| Formula | Symmetry | Case | Method | Remark | Result |
|---|---|---|---|---|---|
| atomic Mo adsorbed on Mo(110) precovered with 4.5 CN per nm² | - | slab cell with a surface area of 1.12 nm² | rev-vdW-DF2 | this method missed its lab check on clean surfaces | formation energy (against Mo(s)) 0.48 eV; change in adsorption energy from the clean surface (positive if weaker) -0.64 eV |
| trifluoroacetylacetone (enol) adsorbed on hydroxylated monoclinic HfO2(-111), with 2.3 terminal OH and 2.3 bridging OH per nm² | - | molecularly adsorbed at 0.76 per nm² | RPBE-D3//r2SCAN+rVV10 | not checked against measurements; at best metastable, as a reacted form is lower in r2SCAN+rVV10 | adsorption energy (negative if bound) -0.70 eV |
| gas-phase dissociative ionization e⁻ + Si(nPr)Cl → SiCl⁺ + nPr + 2 e⁻ | - | - | CCSD(T)//ωB97X-D3(BJ) | not checked against measurements | thermochemical threshold energy at 0 K 10.28 eV |
| polar orthorhombic (Pca21) ZrO2 with La on 6.25% of the cation sites, Ti on 3.12% of the cation sites and compensating vacancies on 1.56% of the O sites | - | stress-free, one quasi-random Zr29La2TiO63 cell | r2SCAN+rVV10 | - | effective coordination number of O 3.3; mean bond length of O 2.142 Å |
| gas-phase ion-pair formation e⁻ + InH2Ph → InH2⁺ + Ph⁻ + e⁻ | - | - | B2GP-PLYP-D3(BJ)//ωB97X-D3(BJ) | not checked against measurements | thermochemical threshold energy at 0 K 8.87 eV |
| aqueous Cl⁻ | - | singlet | ωB97M-V/SMD//B3LYP-D4 with no outer waters | - | HOMO energy -8.900 eV; LUMO energy (may be a diffuse state) 2.170 eV; continuum solvation energy -269.7 kJ/mol |
| clean Si(001)-2×1 | - | reaction S (adatom) + Si (top layer) → S (top layer) + Si (adatom) (an adatom's exchange into the top layer), 2.36 nm² cell | RPBE//r2SCAN+rVV10 | not checked against measurements; a bare dimer is flat rather than buckled in some state | reaction energy 1.03 eV; reaction energy (to the product, at the best site found) 0.71 eV |
| isolated neutral Ni–Cs atom pair | - | most stable electronic state found | scalar-relativistic r2SCAN | - | highest occupied orbital energy (1.3 Å apart) -2.84 eV; highest occupied orbital energy (1.4 Å apart) -2.86 eV; highest occupied orbital energy (1.5 Å apart) -2.87 eV; highest occupied orbital energy (1.6 Å apart) -2.88 eV; highest occupied orbital energy (1.8 Å apart) -2.94 eV; highest occupied orbital energy (2 Å apart) -3.05 eV |
| Ir | Fm-3m | randomly placed Al atoms on Ir sites, 12.0 per 100 lattice sites | DFT (PBEsol) | - | typical distance from Al to the nearest Al 2.82 Å; typical distance from Al to the nearest Ir 2.66 Å; typical distance from Ir to the nearest Ir 2.68 Å |
| amorphous InGaZnO₄ generated with a cooling rate of 3 K/ps | - | O atom (neighbours Ga at 1.78 Å (which has 4 O), Zn at 2.02 Å (4 O), In at 2.18 Å (5 O); 2.22 Å from the defect) at an O vacancy (charge +2; the missing O was bonded to 2 In and 1 Ga; nearest metals In at 2.5 Å, In at 2.6 Å, Ga at 2.6 Å, Ga at 3.2 Å and Zn at 3.2 Å) | LAK ΔSCF on r2SCAN geometries | not checked against measurements; a learned potential made the glass; without the cell's charged background, about 0.2 eV higher per unit of positive charge | core-level O 1s binding-energy shift (relative to its element's mean in the defect-free film) -0.37 eV |
| β-Si3N4 | P63/m | Ge on Si's site next to interstitial O, charge -1, spin 1/2, about C1 symmetry, nucleus: N with 2 Si at 1.71 to 1.78 Å and 1 Ge at 1.82 Å, 2.17 Å from the atom with the most spin | hybrid DFT (HSE06) | this charge is never the stable one; the sign means little, as η is near 1 | quadrupole coupling eQVzz/h of ¹⁴N 1.60 MHz; field-gradient asymmetry η 0.95 |
| amorphous SiO₂ with 4.1×10¹⁴ OH/cm² | - | reaction [C2H3O2]* + WF6 → F* + [C2H3O2]WF5 at a full inhibitor layer of acetic acid (bound by AcOH + OH* → C2H3O2* + H2O; 3.4 per nm²), in-plane cell area 1.45 nm² | rev-vdW-DF2//r2SCAN+rVV10 | not checked against measurements; an unconfirmed saddle; one patch of a glass that a learned potential made; the slab has a lower form | transition-state energy (relative to the separated reactants) 1.16 eV; activation barrier (from the adsorbed state) 1.48 eV |
| transfer of one hydrogen atom from adsorbed Mo(NH₃)(CO)₃ to the Mo/N-terminated β-Mo₂N(001) surface to leave adsorbed Mo(NH₂)(CO)₃ | - | - | rev-vdW-DF2 | - | N-H distance in the transition state (breaking bond) 1.38 Å; magnitude of the transition state's imaginary frequency (rigid slab) 1268 cm-1; net Bader charge on the adsorbate in the transition state -1.92 e; zero-point correction to the forward barrier -0.20 eV |
| zinc-blende GaAs | F-43m | P on Ga's site | DFT (r2SCAN) | - | Bader charge of the P atom (defect charge +2) -0.10 e; Bader charge of the P atom (defect charge +1) -0.05 e; Bader charge of the P atom (defect charge 0) 0.00 e |
| germanium | - | N on a lattice site, experimental lattice constant, charge state +1, Td symmetry | RPBE | - | mean distance from N to 4 Ge neighbours (for the defect's N, 64-site cell, one k-point) 2.137 Å |
| gaseous CHI | - | name: iodomethylene | B2GP-PLYP-D3(BJ)//ωB97X-D3(BJ) | not checked against measurements; a ground state's spin is unsure | vertical electron affinity 1.46 eV; adiabatic electron affinity 1.72 eV |
| bare (010) surface plane of NiSi (Pnma indexing, shortest cell edge along b) | - | tricarbonyl(trimethylenemethane)ruthenium adsorbed on a full inhibitor layer of (dimethylamino)trimethylsilane (bound by SiMe3(NMe2) → SiC5H14N* + ½ H2; 0.9 per nm²), in-plane cell area 1.13 nm² | transition-state theory on optB88-vdW//r2SCAN+rVV10 | not checked against measurements; the slab has a lower form; with estimated vibrations | Arrhenius activation energy of molecular desorption (250 °C) 0.88 eV; log10 of the rate constant of molecular desorption in s⁻¹ (150 °C) 9.2; log10 of the rate constant of molecular desorption in s⁻¹ (250 °C) 11.2; log10 of the rate constant of molecular desorption in s⁻¹ (350 °C) 12.6 |
| NO adlayer on the Si-terminated HfSi(210) surface (b < c < a) | - | slab cell with a surface area of 1.07 nm² | rev-vdW-DF2 | not checked against measurements; the surface itself rearranges | mean adsorption energy per adsorbate (negative if bound) (11.2 per nm²) -2.16 eV |
| gaseous Ru(CO)4(NH3)⁺ | - | doublet, cation of: amminetetracarbonylruthenium | ωB97X-D3(BJ) | - | shortest Ru-C distance (center to ligand) 1.928 Å; longest Ru-C distance (center to ligand) 1.989 Å; Ru-N distance 2.192 Å; smallest C-Ru-C angle 89 degrees; largest C-Ru-C angle 168 degrees; smallest C-Ru-N angle 89 degrees |
| wurtzite Ga₀.₇₅Sc₀.₂₅N with 50% Al on the cation sublattice | - | fully relaxed, single Al₂₄Sc₁₂Ga₁₂N₄₈ SQS | hybrid DFT (HSE06) | not checked against measurements | static permittivity perpendicular to c (at fixed strain) 9.28; static permittivity along c (at fixed strain) 12.01 |
| gas-phase reaction BMe2(OPh) → BMe2 + OPh | - | - | a collision-limit estimate on ωB97M(2)//PBE0-D3(BJ) | not checked against measurements | log10 of an upper bound on the high-pressure rate constant in s⁻¹ (200 °C) -35.7; log10 of an upper bound on the high-pressure rate constant in s⁻¹ (300 °C) -26.0; log10 of an upper bound on the high-pressure rate constant in s⁻¹ (400 °C) -19.2 |
| aqueous conversion of [Ge(C2H4NO2)(OH)3] (trigonal bipyramidal, singlet, ligand bound by 1 O on N and 1 carbonyl O, protonated at amide N) to [Ge(C2H4NO2)(OH)3(H2O)] (octahedral, singlet, ligand bound by 1 O on N and 1 carbonyl O, protonated at amide N) | - | balanced by liquid water; ligand, in any protonation state: acetohydroxamate | LC-ωPBE-D3(BJ)/SMD//B3LYP-D4 with no outer waters | not checked against measurements | standard Gibbs energy change at 25 °C 29.8 kJ/mol |
| reaction cyclo[CH2CH2CH2CHCHCH]* → chd* + H* on Si-terminated tetragonal MoSi2(112) | - | chd: 1,3-cyclohexadiene | RPBE//rev-vdW-DF2 | not checked against measurements | reaction energy (each species adsorbed separately) -0.25 eV |
| clean Si(001)-2×1, calculated in a cell of four dimers | - | reaction Ge2H6(g) → GeH3* + GeH3* (dissociative adsorption; the two halves go to facing atoms of two dimer rows) at whichever two nearby dimer atoms give the lowest path (bare Si and bare Si), 1.18 nm² cell | rev-vdW-DF2//r2SCAN+rVV10 | r2SCAN+rVV10 missed its lab check on barriers; a spin crossing wasn't calculated; a state with two lone dangling bonds may have a lower, spin-polarized form | activation barrier (from the adsorbed state) 0.58 eV; transition-state energy (relative to the separated reactants) -0.09 eV; overall barrier (largest rise from any state to a later one) 0.58 eV |
| Si2N2O | Cmc21 | F on O's site next to interstitial H, charge -2, atom: N with 3 Si at 1.69 to 1.90 Å, 2.4 Å from the defect | r2SCAN ΔSCF | such values missed their lab check | core-level N 1s binding-energy shift (relative to the perfect crystal) -2.34 eV; initial-state part of the N 1s shift (relative to the perfect crystal) -2.15 eV; final-state (screening) part of the N 1s shift (relative to the perfect crystal) -0.19 eV |
| SiCl₂F* -> SiCl₂* + F* on PtSi(011) with Si termination, in the b < a < c setting | - | - | RPBE//rev-vdW-DF2 | - | activation barrier from the adsorbed reactant 0.93 eV |
| cubic titanium carbide | Fm3̄m, No. 225 | substitutional Cu on the C site, chemical potentials bounded by the elemental phases or spontaneous vacancy formation, competing compounds not considered | optB86b-vdW on r2SCAN geometries | not checked against measurements | solution energy (Ti-rich, Cu from bulk Cu) 2.41 eV; solution energy (C-rich, Cu from bulk Cu) 3.27 eV |
| metathesis reaction Ni(CH₂CHCH₂)₂ + Zn(C₂H₅)₂ → Ni(CH₂CHCH₂)(C₂H₅) + Zn(CH₂CHCH₂)(C₂H₅) in the gas phase | - | - | ωB97M-V//ωB97X-D3(BJ) | - | Eckart tunneling factor at the highest transition state (100 °C) 1; Eckart tunneling factor at the highest transition state (200 °C) 1; Eckart tunneling factor at the highest transition state (300 °C) 1; Eckart tunneling factor at the highest transition state (400 °C) 1 |
| reaction H2O* + O* → 2 OH* on Si-terminated C49-TiSi2(021) (axes a < c < b) | - | - | RPBE//rev-vdW-DF2 | - | activation barrier from the separately adsorbed reactants 0.19 eV |
| Ru(0001) with one hcp-bound O atom per four top-layer Ru atoms (2×2 periodicity) | - | surface Ru atom (bonded to O and 9 Ru, and to 2 C of the adsorbate; 1.0 Å below the adsorbate-free surface's top heavy atom) beside intact adsorbed benzaldehyde, surface concentration Γ = 0.99 nm⁻² | PBEsol ΔSCF on r2SCAN+rVV10 geometries | its lab check passed, but had no case like this; a bond of the surface opens | core-level Ru 3d5/2 binding energy (from the Fermi level, calibrated to one measured line) 280.02 eV; core-level Ru 3d5/2 binding-energy shift (relative to the substrate's own line) 0.03 eV |
| a-SiO₂ on (2̄01)-oriented β-Ga₂O₃ | - | O atom (bonded to 4 Ga at 1.88 to 2.13 Å; 6.1 Å into the β-Ga2O3 from the interface) in a stack | PBEsol ΔSCF on HSE06 geometries | atoms' shifts narrowly missed their lab check; one small model of the interface | core-level O 1s binding-energy shift (relative to the mean line inside the β-Ga2O3) 0.14 eV; initial-state part of the O 1s shift (relative to the mean line inside the β-Ga2O3) 0.29 eV; final-state (screening) part of the O 1s shift (relative to the mean line inside the β-Ga2O3) -0.15 eV |
| In-Ga-Zn oxide (amorphous, 5:1:6 metal atomic ratio) | - | Zn atom (bonded to 5 O; to 4 O without the defect; 3.60 Å from the defect) at an O vacancy holding two H (charge 0; as two H on metals; the missing O was bonded to 3 In; nearest metals In at 2.0 Å, In at 2.4 Å, In at 2.5 Å, In at 2.6 Å and In at 3.1 Å) | LAK on r2SCAN geometries | such values missed their lab check; a learned potential made the glass; includes a lasting rearrangement of the glass | quadrupole coupling C_Q of ⁶⁷Zn 14.7 MHz |